* PbTe2 (Pa-3), at 300 K: r²SCAN+rVV10 50% thermal conductivity accumulation frequency at 100 nm grain size 40 cm⁻¹, 90% thermal conductivity accumulation frequency at 100 nm grain size 81 cm⁻¹
* perovskite YTiO3 (Pnma), at 600 K: r²SCAN+U lattice thermal conductivity κL 3.2 W/m·K, lattice thermal conductivity without isotope scattering 3.2 W/m·K, lattice thermal conductivity κL for 100 nm grains 2.7 W/m·K, phononic thermal diffusivity 0.97 mm²/s, CV/V 3.34 MJ/(m³ K), anharmonic phonon line width in % of frequency (heat-capacity-weighted average) 4.3